Relaxed structures from a DFT study of NO adsorbed on Ru(0001) precovered with 9.8 O per nm²

They can include metastable forms and reference structures, such as a clean host or a free molecule. Learned potentials proposed many of the starting structures, and made any amorphous part.

A slab (NO11Ru64), relaxed in rev-vdW-DF2 with the first 32 atoms held:
76
Lattice="10.8425 0 0 -5.4212 9.3898 0 0 0 22.5" pbc="T T F"
Ru 0 1.565 6
Ru 2.711 1.565 6
Ru 5.421 1.565 6
Ru 8.132 1.565 6
Ru -1.355 3.912 6
Ru 1.355 3.912 6
Ru 4.066 3.912 6
Ru 6.777 3.912 6
Ru -2.711 6.26 6
Ru 0 6.26 6
Ru 2.711 6.26 6
Ru 5.421 6.26 6
Ru -4.066 8.607 6
Ru -1.355 8.607 6
Ru 1.355 8.607 6
Ru 4.066 8.607 6
Ru 1.355 0.783 8.138
Ru 4.066 0.783 8.138
Ru 6.777 0.783 8.138
Ru 9.487 0.783 8.138
Ru 0 3.13 8.138
Ru 2.711 3.13 8.138
Ru 5.421 3.13 8.138
Ru 8.132 3.13 8.138
Ru -1.355 5.477 8.138
Ru 1.355 5.477 8.138
Ru 4.066 5.477 8.138
Ru 6.777 5.477 8.138
Ru -2.711 7.825 8.138
Ru 0 7.825 8.138
Ru 2.711 7.825 8.138
Ru 5.421 7.825 8.138
Ru 2.72 1.558 10.239
Ru 4.068 3.909 10.234
Ru 6.778 3.895 10.239
Ru -0.009 6.274 10.242
Ru 2.709 6.271 10.234
Ru -1.337 8.623 10.223
Ru 4.053 8.622 10.237
Ru -0.024 1.557 10.253
Ru 5.401 1.573 10.312
Ru 8.142 1.573 10.288
Ru -1.374 3.904 10.254
Ru 1.349 3.912 10.34
Ru -2.706 6.263 10.284
Ru 5.413 6.259 10.29
Ru -4.067 8.611 10.286
Ru 1.351 8.596 10.309
Ru 6.717 0.748 12.387
Ru 1.337 0.818 12.393
Ru 4.09 0.762 12.432
Ru 0.006 3.135 12.435
Ru 2.712 3.124 12.402
Ru 5.414 3.151 12.416
Ru -1.339 5.444 12.395
Ru 1.351 5.485 12.404
Ru 4.024 5.455 12.395
Ru 6.777 5.556 12.436
Ru -2.766 7.794 12.445
Ru 2.725 7.812 12.414
Ru 5.49 7.783 12.443
Ru -0.006 7.865 12.43
Ru 9.498 0.747 12.489
Ru 8.108 3.16 12.489
O 7.992 1.485 13.643
O 2.719 1.555 13.64
O -0.006 6.276 13.635
O 0.043 1.575 13.689
O -1.325 3.945 13.692
O 4.05 3.909 13.662
O 6.731 3.983 13.672
O 2.697 6.253 13.661
O 4.105 8.531 13.672
O -1.378 8.595 13.679
N -4.05 7.051 13.885
O -4.055 7.046 15.085

A slab (NO11Ru64), relaxed in rev-vdW-DF2 with the first 32 atoms held:
76
Lattice="10.8425 0 0 -5.4212 9.3898 0 0 0 22.5" pbc="T T F"
Ru 0 1.565 6
Ru 2.711 1.565 6
Ru 5.421 1.565 6
Ru 8.132 1.565 6
Ru -1.355 3.912 6
Ru 1.355 3.912 6
Ru 4.066 3.912 6
Ru 6.777 3.912 6
Ru -2.711 6.26 6
Ru 0 6.26 6
Ru 2.711 6.26 6
Ru 5.421 6.26 6
Ru -4.066 8.607 6
Ru -1.355 8.607 6
Ru 1.355 8.607 6
Ru 4.066 8.607 6
Ru 1.355 0.783 8.138
Ru 4.066 0.783 8.138
Ru 6.777 0.783 8.138
Ru 9.487 0.783 8.138
Ru 0 3.13 8.138
Ru 2.711 3.13 8.138
Ru 5.421 3.13 8.138
Ru 8.132 3.13 8.138
Ru -1.355 5.477 8.138
Ru 1.355 5.477 8.138
Ru 4.066 5.477 8.138
Ru 6.777 5.477 8.138
Ru -2.711 7.825 8.138
Ru 0 7.825 8.138
Ru 2.711 7.825 8.138
Ru 5.421 7.825 8.138
Ru 0.003 1.545 10.248
Ru 5.425 1.546 10.242
Ru 0.007 6.25 10.248
Ru 2.712 6.268 10.244
Ru 8.136 1.548 10.252
Ru 2.699 1.556 10.265
Ru -1.367 3.916 10.288
Ru 1.354 3.927 10.268
Ru 4.065 3.937 10.302
Ru 6.776 3.929 10.261
Ru 5.422 6.243 10.268
Ru -2.716 6.269 10.261
Ru -4.051 8.623 10.254
Ru -1.366 8.609 10.296
Ru 1.355 8.609 10.276
Ru 4.058 8.62 10.307
Ru 6.796 0.737 12.411
Ru 4.081 0.782 12.393
Ru 9.464 0.766 12.417
Ru 8.117 3.125 12.437
Ru -0.006 3.239 12.413
Ru 2.739 3.153 12.357
Ru 5.408 3.163 12.427
Ru -1.261 5.444 12.415
Ru 1.286 5.417 12.412
Ru 4.028 5.453 12.418
Ru -2.696 7.836 12.41
Ru 2.698 7.857 12.364
Ru 5.417 7.859 12.421
Ru 1.354 0.785 12.468
Ru 6.777 5.453 12.477
Ru -0.014 7.859 12.605
O 5.421 1.528 13.627
O -0.035 1.635 13.617
O 2.753 1.661 13.628
O -2.604 6.259 13.627
O 2.65 6.313 13.604
O 5.347 6.275 13.643
O 8.142 1.511 13.668
O 6.773 3.889 13.692
O -4.053 8.598 13.684
O 0.008 4.705 13.816
N 0.039 7.814 14.368
O 0.059 7.797 15.525

A slab (NO11Ru64), relaxed in rev-vdW-DF2 with the first 32 atoms held:
76
Lattice="10.8425 0 0 -5.4212 9.3898 0 0 0 22.5" pbc="T T F"
Ru 0 1.565 6
Ru 2.711 1.565 6
Ru 5.421 1.565 6
Ru 8.132 1.565 6
Ru -1.355 3.912 6
Ru 1.355 3.912 6
Ru 4.066 3.912 6
Ru 6.777 3.912 6
Ru -2.711 6.26 6
Ru 0 6.26 6
Ru 2.711 6.26 6
Ru 5.421 6.26 6
Ru -4.066 8.607 6
Ru -1.355 8.607 6
Ru 1.355 8.607 6
Ru 4.066 8.607 6
Ru 1.355 0.783 8.138
Ru 4.066 0.783 8.138
Ru 6.777 0.783 8.138
Ru 9.487 0.783 8.138
Ru 0 3.13 8.138
Ru 2.711 3.13 8.138
Ru 5.421 3.13 8.138
Ru 8.132 3.13 8.138
Ru -1.355 5.477 8.138
Ru 1.355 5.477 8.138
Ru 4.066 5.477 8.138
Ru 6.777 5.477 8.138
Ru -2.711 7.825 8.138
Ru 0 7.825 8.138
Ru 2.711 7.825 8.138
Ru 5.421 7.825 8.138
Ru -0.01 1.564 10.246
Ru 2.716 1.566 10.237
Ru 4.067 3.907 10.237
Ru 6.771 3.902 10.234
Ru 2.706 6.269 10.246
Ru -1.349 8.617 10.234
Ru 4.048 8.618 10.236
Ru 5.42 1.565 10.296
Ru 8.135 1.559 10.298
Ru -1.36 3.923 10.265
Ru 1.348 3.916 10.33
Ru -2.71 6.26 10.263
Ru -0.012 6.258 10.265
Ru 5.417 6.253 10.303
Ru -4.062 8.615 10.303
Ru 1.362 8.608 10.298
Ru 1.374 0.795 12.39
Ru 4.075 0.761 12.392
Ru 9.487 0.762 12.397
Ru 0.002 3.137 12.423
Ru 2.713 3.129 12.409
Ru 5.444 3.133 12.392
Ru 8.119 3.115 12.408
Ru 1.35 5.472 12.423
Ru 4.064 5.455 12.39
Ru 6.747 5.524 12.433
Ru -2.766 7.827 12.433
Ru 0.007 7.843 12.408
Ru 2.729 7.835 12.397
Ru 5.466 7.799 12.379
Ru -1.339 5.468 12.515
Ru 6.782 0.779 12.635
O 0.002 1.549 13.636
O 2.725 6.266 13.636
O 4.144 8.562 13.631
O 2.728 1.561 13.651
O -1.35 3.838 13.688
O 4.078 3.9 13.651
O 6.764 3.899 13.651
O -2.796 6.309 13.696
O 0.067 6.292 13.689
O -1.35 8.625 13.651
N 6.799 0.768 14.399
O 6.805 0.762 15.556

A slab (NO11Ru64), relaxed in rev-vdW-DF2 with the first 32 atoms held:
76
Lattice="10.8425 0 0 -5.4212 9.3898 0 0 0 22.5" pbc="T T F"
Ru 0 1.565 6
Ru 2.711 1.565 6
Ru 5.421 1.565 6
Ru 8.132 1.565 6
Ru -1.355 3.912 6
Ru 1.355 3.912 6
Ru 4.066 3.912 6
Ru 6.777 3.912 6
Ru -2.711 6.26 6
Ru 0 6.26 6
Ru 2.711 6.26 6
Ru 5.421 6.26 6
Ru -4.066 8.607 6
Ru -1.355 8.607 6
Ru 1.355 8.607 6
Ru 4.066 8.607 6
Ru 1.355 0.783 8.138
Ru 4.066 0.783 8.138
Ru 6.777 0.783 8.138
Ru 9.487 0.783 8.138
Ru 0 3.13 8.138
Ru 2.711 3.13 8.138
Ru 5.421 3.13 8.138
Ru 8.132 3.13 8.138
Ru -1.355 5.477 8.138
Ru 1.355 5.477 8.138
Ru 4.066 5.477 8.138
Ru 6.777 5.477 8.138
Ru -2.711 7.825 8.138
Ru 0 7.825 8.138
Ru 2.711 7.825 8.138
Ru 5.421 7.825 8.138
Ru 8.128 1.545 10.246
Ru 5.437 1.563 10.236
Ru -2.7 6.25 10.239
Ru -1.359 8.611 10.237
Ru -0.014 1.575 10.265
Ru 2.711 1.569 10.293
Ru -1.338 3.912 10.265
Ru 1.335 3.912 10.26
Ru 4.084 3.918 10.265
Ru 6.762 3.919 10.344
Ru 5.425 6.249 10.26
Ru -0.013 6.257 10.301
Ru 2.708 6.266 10.253
Ru -4.055 8.608 10.27
Ru 1.346 8.623 10.268
Ru 4.051 8.629 10.276
Ru 5.398 7.835 12.34
Ru 2.687 7.859 12.344
Ru 1.447 0.703 12.418
Ru 3.996 0.728 12.404
Ru 9.489 0.71 12.427
Ru 6.81 0.763 12.393
Ru 5.413 3.136 12.421
Ru 8.126 3.126 12.435
Ru 2.718 3.152 12.434
Ru -1.353 5.473 12.396
Ru 1.329 5.487 12.413
Ru 6.774 5.485 12.433
Ru -2.684 7.919 12.4
Ru 0.026 3.14 12.487
Ru 4.106 5.483 12.491
Ru 0.026 7.804 12.604
O 0.064 1.444 13.629
O 5.409 1.508 13.6
O -2.682 6.316 13.611
O 2.665 6.384 13.627
O 8.139 1.508 13.674
O -1.387 3.944 13.679
O 1.389 3.93 13.692
O 4.099 3.869 13.701
O 5.461 6.388 13.671
O -2.687 9.376 13.813
N 0.004 7.848 14.368
O -0.012 7.87 15.524

A slab (NO11Ru64), relaxed in rev-vdW-DF2 with the first 32 atoms held:
76
Lattice="10.8425 0 0 -5.4212 9.3898 0 0 0 22.5" pbc="T T F"
Ru 0 1.565 6
Ru 2.711 1.565 6
Ru 5.421 1.565 6
Ru 8.132 1.565 6
Ru -1.355 3.912 6
Ru 1.355 3.912 6
Ru 4.066 3.912 6
Ru 6.777 3.912 6
Ru -2.711 6.26 6
Ru 0 6.26 6
Ru 2.711 6.26 6
Ru 5.421 6.26 6
Ru -4.066 8.607 6
Ru -1.355 8.607 6
Ru 1.355 8.607 6
Ru 4.066 8.607 6
Ru 1.355 0.783 8.138
Ru 4.066 0.783 8.138
Ru 6.777 0.783 8.138
Ru 9.487 0.783 8.138
Ru 0 3.13 8.138
Ru 2.711 3.13 8.138
Ru 5.421 3.13 8.138
Ru 8.132 3.13 8.138
Ru -1.355 5.477 8.138
Ru 1.355 5.477 8.138
Ru 4.066 5.477 8.138
Ru 6.777 5.477 8.138
Ru -2.711 7.825 8.138
Ru 0 7.825 8.138
Ru 2.711 7.825 8.138
Ru 5.421 7.825 8.138
Ru 5.438 1.563 10.246
Ru -2.7 6.246 10.246
Ru 1.357 8.619 10.25
Ru -0.002 1.566 10.258
Ru 2.694 1.558 10.264
Ru 8.116 1.559 10.268
Ru -1.358 3.929 10.268
Ru 1.348 3.916 10.299
Ru 4.069 3.926 10.261
Ru 6.769 3.917 10.277
Ru -0.009 6.252 10.25
Ru 2.725 6.252 10.262
Ru 5.411 6.251 10.261
Ru -4.068 8.625 10.263
Ru -1.357 8.608 10.336
Ru 4.06 8.612 10.299
Ru 4.057 0.761 12.432
Ru 6.803 0.777 12.4
Ru 9.444 0.786 12.362
Ru 2.697 3.142 12.425
Ru 5.448 3.123 12.402
Ru -0.026 3.165 12.362
Ru 1.327 5.436 12.431
Ru -1.337 5.457 12.4
Ru 6.796 5.457 12.402
Ru -2.696 7.843 12.432
Ru -0.009 7.83 12.447
Ru 5.403 7.83 12.425
Ru 2.733 7.87 12.431
Ru 1.347 0.787 12.468
Ru 4.065 5.478 12.46
Ru 8.124 3.135 12.61
O -0.121 1.635 13.618
O 5.47 1.556 13.636
O 4.083 3.895 13.648
O -2.679 6.222 13.637
O 2.689 6.272 13.642
O 5.444 6.253 13.648
O 2.706 1.584 13.668
O -0.014 6.211 13.675
O -4.084 8.601 13.668
O 1.391 8.643 13.675
N 8.132 3.126 14.373
O 8.12 3.125 15.532

A slab (O10Ru64), relaxed in rev-vdW-DF2 with the first 32 atoms held:
74
Lattice="10.8425 0 0 -5.4212 9.3898 0 0 0 22.5" pbc="T T F"
Ru 0 1.565 6
Ru 2.711 1.565 6
Ru 5.421 1.565 6
Ru 8.132 1.565 6
Ru -1.355 3.912 6
Ru 1.355 3.912 6
Ru 4.066 3.912 6
Ru 6.777 3.912 6
Ru -2.711 6.26 6
Ru 0 6.26 6
Ru 2.711 6.26 6
Ru 5.421 6.26 6
Ru -4.066 8.607 6
Ru -1.355 8.607 6
Ru 1.355 8.607 6
Ru 4.066 8.607 6
Ru 1.355 0.783 8.138
Ru 4.066 0.783 8.138
Ru 6.777 0.783 8.138
Ru 9.487 0.783 8.138
Ru 0 3.13 8.138
Ru 2.711 3.13 8.138
Ru 5.421 3.13 8.138
Ru 8.132 3.13 8.138
Ru -1.355 5.477 8.138
Ru 1.355 5.477 8.138
Ru 4.066 5.477 8.138
Ru 6.777 5.477 8.138
Ru -2.711 7.825 8.138
Ru 0 7.825 8.138
Ru 2.711 7.825 8.138
Ru 5.421 7.825 8.138
Ru 0.002 1.546 10.25
Ru 5.424 1.56 10.249
Ru 2.722 6.261 10.241
Ru 8.136 1.547 10.252
Ru 2.696 1.559 10.261
Ru -1.361 3.916 10.288
Ru 1.351 3.93 10.267
Ru 4.07 3.934 10.308
Ru 6.774 3.928 10.267
Ru 0.008 6.249 10.273
Ru 5.424 6.244 10.272
Ru -2.729 6.268 10.264
Ru -4.053 8.624 10.252
Ru -1.379 8.615 10.293
Ru 1.365 8.611 10.279
Ru 4.06 8.62 10.305
Ru -0.019 7.874 12.309
Ru 6.796 0.705 12.431
Ru 4.074 0.76 12.407
Ru 9.462 0.763 12.419
Ru 8.115 3.125 12.435
Ru -0.004 3.236 12.415
Ru 2.74 3.153 12.358
Ru 5.411 3.159 12.437
Ru -1.252 5.448 12.425
Ru 1.281 5.422 12.421
Ru 4.026 5.452 12.427
Ru -2.672 7.842 12.428
Ru 2.691 7.859 12.367
Ru 5.415 7.852 12.425
Ru 1.357 0.782 12.469
Ru 6.78 5.453 12.487
O 5.42 1.507 13.629
O -0.035 1.632 13.616
O 2.756 1.661 13.63
O -2.585 6.265 13.637
O 2.631 6.325 13.607
O 5.345 6.276 13.65
O 8.139 1.505 13.669
O 6.78 3.882 13.7
O -4.048 8.59 13.681
O 0.01 4.7 13.822
